First-principles data

We ran r2SCAN on FeNi2 (C2/m) and found that its N_3d(EF) of Fe in states/(eV·Fe atom) is 0.65 and its N_3d(EF) of Ni in states/(eV·Ni atom) is 0.61.